## monoclinic HfO₂ (P2₁/c), Tiᵢ, charge -1, spin 1/2, about C1 symmetry, nucleus: Hf with 7 O at 2.10 to 2.30 Å and 1 Ti at 2.51 Å, 2.51 Å from the atom with the most spin
HSE results
remark: hardly checked against measurements for such a metal; the orbital term is left out, and may be large; the isotropic part lacks core polarization
¹⁷⁷Hf isotropic hyperfine parameter a_iso: -5.97 MHz
¹⁷⁷Hf anisotropic hyperfine parameter b (A∥ = a + 2b): 3.20 MHz